Simulation summary

Within r2SCAN on HSE06 geometries, a vacancy of Zn in InGaZnO4 (P2/m) (Ga and Zn ordered in rows, charge +1, spin 1/2, about C1 symmetry, nucleus: In with 6 O at 2.15 to 2.23 Å, 4.69 Å from the atom with the most spin) (remark: the state is in doubt; the isotropic part lacks core polarization) is found to have an A<sub>iso</sub>(¹¹⁵In) of -8.99 MHz and a b(¹¹⁵In) (A∥ = a + 2b) of 0.25 MHz.